With AM05, we obtain for orthorhombic Ag4InSn [Amm2] (remark: doubtful: it includes the strain energy of another functional's geometry) a mixing energy relative to Ag2In and Ag2Sn in the Cmcm structure of -8.062 meV atom⁻¹. Calculations on orthorhombic Ag8InSn3 [Imm2] with r2SCAN+SOC (remark: doubtful: it includes the strain energy of another functional's geometry) yield a mixing energy relative to Ag2In and Ag2Sn in the Cmcm structure of -6.677 meV atom⁻¹.